Zn2TiO4 (dizinc titanate) in Imma, neutral vacancy on the zinc sublattice (4-fold site), 28-atom host supercell by r2SCAN → mean radial displacement of the defect's first coordination shell (positive outward) 0.099 Å, maximum displacement of a host atom from its unrelaxed position 0.111 Å
Al2 Co1 Cu1 in Cmme by PBEsol → V/N 12.1 A^3/atom
Al4 Au3 Sb1 Sr2 in P-4m2, substitutional zinc impurity at the gold site (4-fold site), site fraction 1/12 by HSE06 → N(E) within ~0.4 eV of EF 0.358 states/eV per atom
Ag1 In1 Ir1 Mg1 in F-43m, substitutional platinum impurity at the silver site, site fraction 1/8 by PET-MAD-S 1.6 (machine-learned potential) → substitutional energy -0.95 eV
NbRh3 in Pm-3m, (311) surface, 7.0 Å film by r2SCAN → E_vac − EF 4.27 eV
Hf1 Mg1 Ni1 Zn1 in F-43m, substitutional cadmium impurity at the magnesium site, site fraction 1/8 by r2SCAN → substitutional energy 0.24 eV
Au1 Sb2 Sn3 in I4/mmm, neutral vacancy on the gold sublattice, 30-atom host supercell by PBEsol → N(E) within ~0.4 eV of EF 0.506 states/eV per atom
(001)-oriented Nb3 O8 Ta1 surface in Immm, 7.0 Å slab by HSE06 → calculated band gap 0.00 eV
Lu1 Mg1 N1 O1 in P4/mmm by PBEsol → bulk modulus B 167 GPa
Ta2Mo in I4/mmm by PBEsol → N(E) within ~0.2 eV of EF 0.930 states/eV per atom, mean Fermi speed 5.047 10⁵ m/s
(001)-oriented In2 Ir1 Sr1 surface in Cmcm, 8.0 Å slab by r2SCAN → E_vac − EF 3.79 eV
(110)-oriented In1 Pd2 Zr3 surface in P4/mmm, 8.9 Å slab by r²SCAN+rVV10 → E_vac − EF 3.92 eV
Ge2STe in P21/m, (010) surface, 10.0 Å film by MVS → ionisation energy 5.17 eV
Al1 As2 Ga3 Sb2 in P1 by r2SCAN → cell parameter a 4.193 Å, unit-cell edge length b 7.241 Å, c 7.258 Å
Cs2KIrF6 in Fm-3m by B1WC → calculated widest band gap in the vicinity of the Fermi level 4.311 eV, calculated highest occupied to lowest unoccupied eigenvalue gap 4.311 eV
Co1 Ir4, thin film exposing the (0001) face, t_film ≈ 11 Å, surface ∥ parent {111}_cubic, outermost Ir → Rh by r2SCAN → N(E) within ~0.2 eV of EF 1.248 states/eV per atom, electron spin polarization in an energy window around EF -10.09 %, largest local magnetic moment (spin contribution) 1.877 Bohr magnetons
In1 S4 Sc2 in I41/amd, substitutional oxygen impurity at the sulfur site, site fraction 1/16 by r2SCAN → N(E) within ~0.4 eV of EF 0.305 states/eV per atom
TiP2O6F2 in P-3, Sb substituting for P, 1 in 6 by r²SCAN+rVV10 → substitutional energy 4.84 eV
(11-20)-oriented Ag1 Ce1 Ge1 surface in P63mc, 9.0 Å slab by mBEEF → largest local magnetic moment (spin contribution) 1.006 Bohr magnetons
(010)-oriented Ge1 La6 Te5 surface in C2/m, 20.2 Å slab by MACE-MPA-0 (machine-learned potential) → surface formation energy 0.57 J/m²
(110)-oriented Mg2 S1 Se1 surface in I-42d, 6.1 Å slab by PBEsol+D3 → ionisation energy 5.80 eV
Cr3 Mn2 V3 in Pmmm, neutral vacancy on the vanadium sublattice (site 3 of 3), 32 atoms per supercell, pure elements as reference by rev-vdW-DF2 (remark: doubtful: it includes the strain energy of another functional's geometry) → defect formation enthalpy ΔHf 3.83 eV
In5 La1 Rh6 in Cmmm, neutral vacancy on the indium sublattice (site 3 of 3), 36-atom host supercell by HISS → N(E) within ~0.4 eV of EF 0.244 states/eV per atom
Bi2 Cu1 Pd9 in P4/mmm, neutral copper antisite on the bismuth site, 24-atom host supercell by r²SCAN+SOC → N(E) within ~0.4 eV of EF 0.806 states/eV per atom